Calculations on monoclinic Cu2CoSc8 (C2/m) with r2SCAN meta-GGA yield a μ_0M_s of 0.042 T and an electron spin polarisation at ε_F of 56 %. Calculations on trigonal MnHfAs2 (P-3m1) with r2SCAN meta-GGA yield a μ_0M_s of 0.63 T and an electron spin polarisation at ε_F of 0.0 %. Calculations on trigonal SnRh3Sc2 (P-3m1) with r2SCAN meta-GGA yield a μ_0M_s of 0.059 T and an electron spin polarisation at ε_F of 17 %. Calculations on tetragonal Ni3Mn (I4/mmm) with r2SCAN meta-GGA yield a μ_0M_s of 1.47 T and an electron spin polarisation at ε_F of -66 %. Measurements on Ni3Mn (Pm-3m) find a saturation magnetisation of 1.13 T (aged for maximum atomic ordering, approximate value).